Calculated properties

When the hexagonal Sm(0001)/cubic BaF2(111) interface is calculated with r²SCAN+rVV10 with HSE06 band edges (remark: this method failed a lab check: a barrier's change between two metals on one substrate; 4f levels left out), the barrier height ΦBn is 1.37 eV and the barrier height ΦBp is 7.47 eV.
When the hexagonal YGa2(0001)/monoclinic V2O5(001) interface is calculated with r²SCAN+rVV10 with HSE06 band edges (remark: this method failed a lab check: a barrier's change between two metals on one substrate), the barrier height ΦBn is 0.250 eV and the barrier height ΦBp is 2.58 eV.
We ran r²SCAN+rVV10 with HSE06 band edges on the cubic Au(111)/rhombohedral NaLuS2(0001) interface (remark: this method failed a lab check: a barrier's change between two metals on one substrate) and found that its barrier height ΦBn is 2.92 eV and its barrier height ΦBp is 0.328 eV.
When the monoclinic MoO2(010)/tetragonal LaSF(001) interface is calculated with r²SCAN+rVV10 with HSE06 band edges (remark: this method failed a lab check: a barrier's change between two metals on one substrate), the barrier height ΦBn is 0.222 eV and the barrier height ΦBp is 2.13 eV.
We ran r²SCAN+rVV10 with HSE06 band edges on the tetragonal YB4(110)/tetragonal SrTiN2(001) interface (remark: this method failed a lab check: a barrier's change between two metals on one substrate) and found that its barrier height ΦBn is 0.0795 eV and its barrier height ΦBp is 1.84 eV.
When Fe(110)/Y2SiO5(001) is calculated with r²SCAN+rVV10 with HSE06 band edges, the barrier height ΦBn is 2.90 eV.
When the tetragonal Ta2B(001)/cubic SrTiO3(100) interface is calculated with r²SCAN+rVV10 with HSE06 band edges (remark: this method failed a lab check: a barrier's change between two metals on one substrate), the barrier height ΦBn is 0.308 eV and the barrier height ΦBp is 3.03 eV.
We ran r²SCAN+rVV10 with HSE06 band edges on P42/mnm TaO2(100) on I-43d Bi4Si3O12(110) (remark: this method failed a lab check: a barrier's change between two metals on one substrate) and found that its barrier height ΦBn is 1.46 eV and its barrier height ΦBp is 3.38 eV.
We ran r²SCAN+rVV10 with HSE06 band edges on P63/mmc Re(0001) on R-3c ScBO3(10-11) (remark: this method failed a lab check: a barrier's change between two metals on one substrate) and found that its barrier height ΦBn is 2.40 eV and its barrier height ΦBp is 3.91 eV.
We ran r²SCAN+rVV10 with HSE06 band edges on the tetragonal Y2BiO2(001)/cubic NaCl(100) interface (remark: this method failed a lab check: a barrier's change between two metals on one substrate) and found that its barrier height ΦBn is 0.687 eV and its barrier height ΦBp is 6.00 eV.
We ran r²SCAN+rVV10 with HSE06 band edges on the cubic Au(100)/cubic SiC2N4(100) interface (remark: this method failed a lab check: a barrier's change between two metals on one substrate) and found that its barrier height ΦBn is 3.74 eV and its barrier height ΦBp is 1.83 eV.
When the hexagonal NbSe2(0001)/tetragonal Bi2O2Se(101) interface is calculated with r²SCAN+rVV10 with HSE06 band edges (remark: this method failed a lab check: a barrier's change between two metals on one substrate), the barrier height ΦBn is 0.734 eV and the barrier height ΦBp is 0.214 eV.
When the orthorhombic SrSn(001)/tetragonal RbN3(100) interface is calculated with r²SCAN+rVV10 with HSE06 band edges (remark: this method failed a lab check: a barrier's change between two metals on one substrate), the barrier height ΦBn is 1.94 eV and the barrier height ΦBp is 3.62 eV.
When the W(100) [Pm-3n]/tetragonal BiOF(001) interface is calculated with r²SCAN+rVV10 with HSE06 band edges (remark: this method failed a lab check: a barrier's change between two metals on one substrate), the barrier height ΦBn is 0.480 eV and the barrier height ΦBp is 3.72 eV.
We ran r²SCAN with HSE06 band edges on BP(001) covered by ZrB2 (remark: this method failed a lab check: a barrier's change between two contacts on one III–V crystal; this method failed a lab check: a barrier's change between two nitrides or other such compounds on Si or Ge) and found that its barrier height ΦBn is 1.03 eV and its barrier height ΦBp is 0.918 eV.
When Ni(001)/ZrO2-terminated BaZrO3(001) is calculated with r²SCAN+rVV10 with HSE06 band edges, the barrier height ΦBn is 1.75 eV.